At the an independent-particle absorption spectrum (r2SCAN, shifted to HSE06's gap) level, Cu1 K1 S3 Ti1 (space group Pnma) (remark: by direct transitions alone, 0.16 eV above the indirect gap) shows a photon energy at α = 1 × 10⁴ cm⁻¹ of 1.14 eV.
According to r2SCAN+rVV10 with independent particles and G0W0's gap, where absorption reaches 1 per μm, Na2 O3 Ti1 (space group P2₁/c) (gap: G0W0, wavelength: 278, thickness: 500) has a photon energy at α = 1 × 10⁴ cm⁻¹ of 6.43 eV.
At the r2SCAN+rVV10 with independent particles and r2SCAN+rVV10's gap, where absorption reaches 1 per μm level, As1 K1 Sn1 (space group P6₃mc) shows a photon energy at α = 1 × 10⁴ cm⁻¹ of 1.39 eV.
At the an independent-particle absorption spectrum (r2SCAN+D4, shifted to HSE06's gap) level, Ge2AsS2 (space group C2/m) (remark: by direct transitions alone, 0.71 eV above the indirect gap) shows a photon energy at α = 1 × 10⁴ cm⁻¹ of 2.07 eV.
At the r2SCAN+rVV10 with independent particles and r2SCAN+rVV10's gap, where absorption reaches 1 per μm level, AgAlSe2 (space group P-4m2) shows a photon energy at α = 1 × 10⁴ cm⁻¹ of 1.41 eV.
According to r2SCAN+rVV10 with independent particles and HSE06's gap, where absorption reaches 1 per μm, LiSrN (space group P4/nmm) (gap: HSE06, wavelength: 589, thickness: 500) has a photon energy at α = 1 × 10⁴ cm⁻¹ of 1.76 eV.
According to r2SCAN+rVV10 with independent particles and HSE06's gap, where absorption reaches 1 per μm, Ba2 Cl1 N1 (space group R3̄m) (remark: 0.43 eV above the gap) has a photon energy at α = 1 × 10⁴ cm⁻¹ of 2.32 eV.
According to r2SCAN with independent particles and HSE06's gap, where absorption reaches 1 per μm, Al2 Os1 (space group I4/mmm) (gap: HSE06, wavelength: 589, thickness: 500) (remark: by direct transitions alone, 1.12 eV above the indirect gap) has a photon energy at α = 1 × 10⁴ cm⁻¹ of 2.11 eV.
According to r2SCAN with independent particles and HSE06's gap, where absorption reaches 1 per μm, Br1 Cl1 Nb1 O1 (space group C2) (gap: HSE06, wavelength: 496, thickness: 500) (remark: by direct transitions alone, 0.24 eV above the indirect gap) has a photon energy at α = 1 × 10⁴ cm⁻¹ of 2.12 eV.
According to an independent-particle absorption spectrum (r2SCAN+D4, shifted to HSE06's gap), Hf1 S6 Ti2 (space group C2/m) (remark: by direct transitions alone, 0.31 eV above the indirect gap) has a photon energy at α = 1 × 10⁴ cm⁻¹ of 1.33 eV.
According to r2SCAN with independent particles and HSE06's gap, where absorption reaches 1 per μm, Ag1 F5 Mg1 (space group P2₁/m) (remark: by direct transitions alone, 0.06 eV above the indirect gap) has a photon energy at α = 1 × 10⁴ cm⁻¹ of 3.56 eV.
At the r2SCAN+rVV10 with independent particles and HSE06's gap, where absorption reaches 1 per μm level, Ba3 Ge1 S5 (space group Pnma) (remark: by direct transitions alone, 0.17 eV above the indirect gap) shows a photon energy at α = 1 × 10⁴ cm⁻¹ of 3.34 eV.